Within DFT (r2SCAN), SrLaZnRuO6 (Pc) is found to have a density of 6.56 g cm⁻³, a decomposition energy ΔE<sub>d</sub> (compound minus competing phases) of -12 meV per atom and a cohesive energy per atom of 5.44 eV per atom.
Within hybrid DFT (HSE06), SiBCNH<sub>3</sub>Cl<sub>5</sub> (P2<sub>1</sub>/m, No. 11) is found to have a calculated direct band gap of 6.53 eV.
A (0001)-oriented surface of VGe<sub>2</sub> (P6<sub>2</sub>22, No. 180) was studied in DFT (r2SCAN), where its γ<sub>surf</sub> equals 1.4 J/m².
Sc<sub>5</sub>SbSe<sub>4</sub> (Immm, No. 71) was studied in r²SCAN+rVV10, where its density equals 5.20 g cm⁻³, its decomposition energy ΔE<sub>d</sub> (compound minus competing phases) equals 44 meV per atom, its cohesive energy per atom equals 5.15 eV per atom and its electronic DOS g(E<sub>F</sub>) equals 0.56 per eV per atom.
Within DFT (r2SCAN), BaCoO2 (P3121) is found to have a magnetization M of 0.0 Bohr magnetons per atom.
Rb<sub>3</sub>BP<sub>2</sub> (C2/c, No. 15) was studied in hybrid DFT (HSE06), where its calculated direct band gap equals 2.57 eV.
Zr<sub>2</sub>ZnN (P6<sub>3</sub>/mmc, No. 194) was studied in DFT (r2SCAN), where its compression modulus equals 137 GPa.
Within DFT (r2SCAN), Mn<sub>8</sub>Si<sub>2</sub>B<sub>3</sub> (Pmmn, No. 59) is found to have a formation energy from the elements of -0.3 eV per atom.
A (110)-oriented surface of YAu<sub>3</sub>Ga<sub>2</sub> (Pnma, No. 62) was studied in DFT (r2SCAN), where its γ<sub>surf</sub> equals 0.9 J/m².
Within DFT (r2SCAN), Nb<sub>3</sub>Ni<sub>3</sub>C (Fd-3m, No. 227) is found to have a formation energy from the elements of -0.3 eV per atom.
Ti<sub>3</sub>TlC<sub>2</sub> (P6<sub>3</sub>/mmc, No. 194) was studied in DFT (r2SCAN), where its formation energy from the elements equals -0.8 eV per atom.
Within r²SCAN+U, Ba<sub>6</sub>Ni<sub>5</sub>O<sub>15</sub> (R32, No. 155) is found to have a formation energy from the elements of -2.0 eV per atom.
CsSbO<sub>2</sub> (C2/c, No. 15) was studied in AFQMC on the volume (with the RPA's size correction and r²SCAN's curve), where its V<sub>AFQMC</sub> equals 23.10 Å3/atom.
CuHgTe2 (I-42d) was studied in DFT (r2SCAN), where its compression modulus equals 50 GPa.
Within r²SCAN+rVV10, a (10-10)-oriented surface of Cu<sub>6</sub>I<sub>5</sub>Br (P3m1, No. 156) is found to have a γ<sub>surf</sub> of 0.2 J/m².
MgZn<sub>3</sub>Se<sub>4</sub> (I-42m, No. 121) was studied in hybrid DFT (HSE06), where its calculated direct band gap equals 2.68 eV.
Within DFT (r2SCAN), Co<sub>3</sub>CdN (Pm-3m, No. 221) is found to have a maximum local magnetic moment of 1.25 Bohr magnetons, a net magnetization of 0.78 T, a magnitude of the spin polarisation P at the Fermi energy of 49 % and an energy advantage of parallel spin alignment over the best alternative arrangement of 46 meV per magnetic atom.
Zr2Se3 (C2/m) was studied in r²SCAN+rVV10, where its formation energy from the elements equals -1.6 eV per atom.
Ti<sub>3</sub>Pd<sub>2</sub> (I4/mmm, No. 139) was studied in DFT (r2SCAN), where its compression modulus equals 151 GPa.
half-Heusler MnPtSn (F-43m, No. 216) was studied in DFT (r2SCAN), where its density equals 10.25 g cm⁻³, its cohesive energy per atom equals 4.61 eV per atom and its electronic DOS g(E<sub>F</sub>) equals 0.56 per eV per atom.
monoclinic CaFeO<sub>3</sub> was studied in hybrid DFT (HSE06), where its calculated bandgap energy equals 0.9 eV.
Within DFT (r2SCAN), the (112̄0) facet of hexagonal ZnSr₂GeSi₂ (P6₃/mmc) is found to have a γ<sub>surf</sub> of 0.7 J/m².
BaB<sub>4</sub>S<sub>7</sub> (Pmn2<sub>1</sub>, No. 31) was studied in hybrid DFT (HSE06), where its V/N equals 17 Å3/atom.
Ti<sub>5</sub>NbFe<sub>4</sub> (P4/mmm, No. 123) was studied in DFT (r2SCAN), where its density equals 6.75 g cm⁻³, its decomposition energy ΔE<sub>d</sub> (compound minus competing phases) equals 22 meV per atom, its cohesive energy per atom equals 5.01 eV per atom and its electronic DOS g(E<sub>F</sub>) equals 0.35 per eV per atom.